Computed values

According to r²SCAN, trigonal CSi3 [P3m1, No. 156] (biaxially strained by -0.5% in the (0001) plane) (remark: doubtful) has a density of states within about 0.4 eV of the Fermi energy of 0.184 states/eV per atom. At the GGA-PBE level, N substituting for S in TaMoSSe3 [P3m1] (1 in 4) shows a density of states within about 0.4 eV of the Fermi energy of 0.417 states/eV per atom. At the GGA-PBE level, a neutral missing Nb atom (3-fold site) in rhombohedral C3Nb4 [R-3m, No. 166] (28-atom supercell) shows a density of states within about 0.4 eV of the Fermi energy of 0.386 states/eV per atom. At the GGA-PBEsol level, a neutral Ni-on-Si antisite (10-fold site) in rhombohedral CoNiSi4 [R-3m, No. 166] (24-atom supercell) shows a density of states within about 0.4 eV of the Fermi energy of 0.349 states/eV per atom.